Computed values

[r²SCAN] MgHg3S2Te2 [Amm2]: volume = 29.9 Å³ per atom
[TM] hexagonal YPdAl: volume = 19.5 Å³ per atom
[GGA-PBEsol] La3RuZn2 [P4/mmm]: volume = 24.0 Å³ per atom
[GGA-PBEsol] Cu5Ge [Cmmm]: volume = 11.9 Å³ per atom